RPBE//rev-vdW-DF2 run on decomposition of surface-bound SiH₃OH to surface-bound SiH₂OH and hydrogen adatom on Ru(0001) (remark: it probably has a faster way to split; no saddle was found on the path; a reactant or product has no intact minimum) finished: apparent activation energy along the proposed path, relative to the reactant in the gas phase = -1.80 eV
RPBE//rev-vdW-DF2 run on decomposition of surface-bound BBr₃ to surface-bound BBr₂ and bromine adatom on Mo(321) (remark: no saddle, as the path falls straight to the products; a reactant or product has no intact minimum; further bonds break past the saddle) finished: apparent activation energy along the proposed path, relative to the reactant in the gas phase = -1.69 eV
RPBE//rev-vdW-DF2 run on reaction Co(acac)3* → Co(acac)2* + acac* on Co/Si-terminated CoSi(100), acac: acetylacetonate (remark: no saddle, and the path may rise further) finished: apparent activation energy along the proposed path, relative to the reactant in the gas phase = 1.28 eV
RPBE//rev-vdW-DF2 run on H atom transfer from adsorbed SiHBr₃ to the Si-terminated NbSi₂(10-12) surface, leaving SiBr₃* (remark: no saddle was found on the path) finished: apparent activation energy along the proposed path, relative to the reactant in the gas phase = 0.35 eV
r2SCAN+rVV10//rev-vdW-DF2 run on decomposition of surface-bound SiH₂Cl₂ to surface-bound SiHCl₂ and hydrogen adatom on Rh(111) (remark: the same calculation in rev-vdW-DF2 missed its lab check; it probably has a faster way to split; no saddle was found on the path; the slab's lower magnetic state isn't used; a reactant or product has no intact minimum) finished: apparent activation energy along the proposed path, relative to the reactant in the gas phase = -0.44 eV
r2SCAN+rVV10//rev-vdW-DF2 run on decomposition of surface-bound WO₂Br₂ to surface-bound WOBr₂ and oxygen adatom on W(110) (remark: the same calculation in rev-vdW-DF2 missed its lab check; the barrier may be far too high, as the path may not begin at the reactant's lowest pose; no saddle, as the path falls straight to the products; further bonds break past the saddle) finished: apparent activation energy along the proposed path, relative to the reactant in the gas phase = -4.83 eV
r2SCAN+rVV10//rev-vdW-DF2 run on the reaction SiBr2* → SiBr* + Br* on Si/Ti-terminated C54-TiSi2(131) (axes a < b < c) (remark: the same calculation in rev-vdW-DF2 missed its lab check; no saddle, as the path falls straight to the products; a reactant or product has no intact minimum) finished: apparent activation energy along the proposed path, relative to the reactant in the gas phase = -4.10 eV
r2SCAN+rVV10//rev-vdW-DF2 run on breakdown of I2 already adsorbed on mixed aluminum/rhodium-terminated RhAl(110) into 2 adsorbed iodine atoms (remark: the same calculation in rev-vdW-DF2 missed its lab check; no saddle, as the path falls straight to the products; a reactant or product has no intact minimum) finished: apparent activation energy along the proposed path, relative to the reactant in the gas phase = -3.40 eV